Simulation summary

At the HSE06 with spin-orbit coupling level, Au₂Bi₂Cs (No. 11) shows a calculated band gap Eg of 0.00 eV.

According to r2SCAN, N₃YZr₂ (No. 139) has a calculated band gap Eg of 0.00 eV.

At the vdW-DF-cx level, bismuth oxyselenide (No. 139) shows a calculated band gap Eg of 0.46 eV.

At the HSE06 level, ThSnPo (I4/mmm) shows a calculated band gap Eg of 0.00 eV.